Calculated properties

HISS run on orthorhombic AlMoTi2N2 in No. 44 finished: density of states within about 0.2 eV of the Fermi level = 0.350 states/eV per atom
MS-B86bl run on cubic ZnNiCoZr in No. 216, -0.5% uniaxial strain along [111] finished: density of states within about 0.2 eV of the Fermi level = 0.837 states/eV per atom, mean Fermi velocity = 2.979 10⁵ m/s
MS-PBEl run on B19 RhMo, +4.5% shear strain between [100] and [001] finished: density of states within about 0.2 eV of the Fermi level = 0.723 states/eV per atom, mean Fermi velocity = 5.122 10⁵ m/s, energy relative to the unstrained cell = 11.97 meV/atom, shear stress = 5.896 GPa
LAK run on tetragonal AgPt2Ta in No. 139 finished: density of states within about 0.2 eV of the Fermi level = 0.597 states/eV per atom, mean Fermi velocity = 2.083 10⁵ m/s
HSE06 run on tetragonal PdZr2Sb3 in No. 115, +3% biaxial strain in the (001) plane, other dimensions held finished: density of states within about 0.2 eV of the Fermi level = 0.422 states/eV per atom, energy relative to the unstrained cell = 29.35 meV/atom, mean in-plane stress, positive in tension = 6.519 GPa
PBEsol run on monoclinic In4N3As in No. 6, on the lattice of In4N3P finished: density of states within about 0.2 eV of the Fermi level = 0.093 states/eV per atom
PBEsol run on Ba2SrRuSe6 in I4/m finished: density of states within about 0.2 eV of the Fermi level = 0.657 states/eV per atom, spin polarisation near the Fermi level = -31.30 %, largest spin moment on one atom = 0.468 μB
r2SCAN run on orthorhombic MoS3 in No. 74, +1% biaxial strain in the (001) plane finished: density of states within about 0.2 eV of the Fermi level = 0.647 states/eV per atom, energy relative to the unstrained cell = 2.115 meV/atom, mean in-plane stress, positive in tension = 1.850 GPa
HSE06 run on tetragonal Zn3Au2Rh in No. 123 finished: density of states within about 0.2 eV of the Fermi level = 0.205 states/eV per atom
vdW-DF run on orthorhombic Nb3B4 in No. 71 finished: density of states within about 0.2 eV of the Fermi level = 0.316 states/eV per atom
LDA run on orthorhombic Zn5Zr in No. 65 finished: density of states within about 0.2 eV of the Fermi level = 0.382 states/eV per atom
vdW-DF-cx run on Cd3STe2 in P-3m1 finished: density of states within about 0.2 eV of the Fermi level = 0.328 states/eV per atom
r2SCAN run on rhombohedral Sn2Zn2MgSe5 in No. 160 finished: density of states within about 0.2 eV of the Fermi level = 0.079 states/eV per atom
LDA run on cubic RhNbTaTi in No. 216 finished: density of states within about 0.2 eV of the Fermi level = 0.831 states/eV per atom
PBEsol run on hexagonal Zn3Au2Y in No. 191, on the lattice of YNi2Zn3 finished: density of states within about 0.2 eV of the Fermi level = 0.416 states/eV per atom, Drude plasma energy (mean over directions) = 5.639 eV, Drude plasma energy (in the basal plane) = 4.840 eV, Drude plasma energy (along c) = 6.966 eV, resistivity times mean free path, ρλ (mean over directions) = 11.88 10⁻¹⁶ Ω m², resistivity times mean free path, ρλ (in the basal plane) = 13.83 10⁻¹⁶ Ω m²
LDA run on Ge3Sn in C2/m finished: density of states within about 0.2 eV of the Fermi level = 0.022 states/eV per atom
HSE12 run on tetragonal Ni2LaGe2 in No. 139 finished: density of states within about 0.2 eV of the Fermi level = 0.446 states/eV per atom
optB88-vdW run on Rh2PtCu3 in Amm2 finished: density of states within about 0.2 eV of the Fermi level = 1.200 states/eV per atom
PBEsol run on monoclinic AlIr in No. 6 finished: density of states within about 0.2 eV of the Fermi level = 0.395 states/eV per atom
LDA run on hexagonal ZrC2 in No. 191, on the lattice of ZrB2 finished: density of states within about 0.2 eV of the Fermi level = 0.307 states/eV per atom, mean Fermi velocity = 8.343 10⁵ m/s
OFR2 run on trigonal Ga2Ru3Mn in No. 164 finished: density of states within about 0.2 eV of the Fermi level = 0.600 states/eV per atom, spin polarisation near the Fermi level = 17.58 %, largest spin moment on one atom = 2.658 μB
PBEsol run on cubic Co3Si in No. 221 finished: density of states within about 0.2 eV of the Fermi level = 1.376 states/eV per atom, mean Fermi velocity = 1.929 10⁵ m/s, spin polarisation near the Fermi level = -33.88 %, largest spin moment on one atom = 0.371 μB
TASK run on CaCu5-type Pt5Sr, +1.2% biaxial strain in the (10-10) plane finished: density of states within about 0.2 eV of the Fermi level = 0.552 states/eV per atom
HSE06 run on monoclinic Cd2Ca3As4 in No. 12, on the lattice of Ca3Cd2P4 finished: density of states within about 0.2 eV of the Fermi level = 0.051 states/eV per atom